{"formula": "C6H8O4Zn", "sg": "P-1", "xc": "HSE06", "computed electronic band gap [eV]": 6.92}
{"formula": "GaMoZr2", "sg": "P4/mmm", "xc": "r2SCAN", "worst-axis ρ_0λ [×10⁻¹⁶ Ω m²]": 23.6}
{"formula": "NbNi4Ru", "sg": "F-43m", "xc": "r²SCAN + SOC", "magnetic polarization J (spin only) [T]": 0.33}
{"formula": "VBiCsI6", "sg": "P312", "xc": "r²SCAN+U+rVV10", "Bi NQCC (absolute value) [MHz]": 16.3, "highest nuclear quadrupole resonance frequency of bismuth [MHz]": 2.71, "EFG tensor eigenvalue V_zz for V [×10²¹ V/m²]": 0.087, "EFG asymmetry parameter η at the V site": 0.00, "V NQCC (absolute value) [MHz]": 0.109, "highest nuclear quadrupole resonance frequency of vanadium [MHz]": 0.023}
{"formula": "MnSrN3", "sg": "Cmcm", "xc": "r2SCAN", "mean Bader effective charge Q_B of Sr [e]": 1.57, "mean Bader effective charge Q_B of Mn [e]": 1.34, "mean Bader effective charge Q_B of N [e]": -0.97}
{"formula": "RuFeTi2", "sg": "P4/mmm", "xc": "r2SCAN", "nearest-neighbour Ti–Fe distance [Å]": 2.59, "nearest-neighbour Ti–Ru distance [Å]": 2.64}
{"formula": "Ag2Ca3", "sg": "Immm", "xc": "r2SCAN", "volume [Å3/atom]": 29.2}
{"formula": "CuZrHfSi4", "sg": "Cmcm", "xc": "r2SCAN", "σ_abs/V for a small spherical nanoparticle in water at λ = 400–700 nm [μm²/μm³]": 11, "σ_abs/V for a small spherical nanoparticle in water at λ = 700–1350 nm [μm²/μm³]": 4.2}
{"formula": "Sr2CuPoO6", "sg": "I4/m", "xc": "r2SCAN", "magnetic moment on the copper atom [μ_B]": 0.68}
{"formula": "NiRh2Sn6", "sg": "P21/c", "xc": "r2SCAN", "mean Bader effective charge Q_B of Ni [e]": -0.48, "mean Bader effective charge Q_B of Rh [e]": -0.81, "mean Bader effective charge Q_B of Sn [e]": 0.35}
{"formula": "TaCa2K3O6", "sg": "C2/m", "xc": "HSE06", "computed electronic band gap [eV]": 5.66}
{"formula": "CaKRb2Cl5", "sg": "Immm", "xc": "r²SCAN+rVV10", "E above hull [meV/atom]": 74, "atomization energy per atom [eV atom⁻¹]": 3.68, "volumetric mass density [g cm⁻³]": 2.37}